With HSE06, we obtain for Li5PS4F2 (space group Amm2) a calculated band gap Eg of 3.32 eV.
With HSE06, we obtain for Zn2CdMg2Te5 (space group I-4m2) a calculated band gap Eg of 2.32 eV.
With HSE06, we obtain for YCsGeSe3 (space group P2_1/m) a calculated band gap Eg of 1.52 eV.
Calculations on LiBr7 (space group P-1) with HSE06 yield a calculated band gap Eg of 2.37 eV.
With HSE06, we obtain for Ag6BaO4 (space group Pnna) a calculated band gap Eg of 2.08 eV.
Calculations on Cs4ZnS3 (space group P21/c) with r2SCAN+rVV10 yield a calculated band gap Eg of 2.48 eV.
Calculations on Mn4HgS8 (space group P-1) with HSE06 yield a calculated band gap Eg of 0.59 eV.
With HSE06, we obtain for SnNiBaGe2 (space group I4mm) a calculated band gap Eg of 0.00 eV.